BaZnSe₂ [Pnma, orthorhombic]; r2SCAN+rVV10; B_0: 42 GPa
Ca₃Al₂TiO₈ [P2₁, monoclinic]; r²SCAN; B_0: 163 GPa
Y₆SnBi₂Te₃ [C2/m, monoclinic]; r2SCAN+rVV10; B_0: 62 GPa
Ca₄TiN₄ [P1̄, triclinic]; r²SCAN; B_0: 97 GPa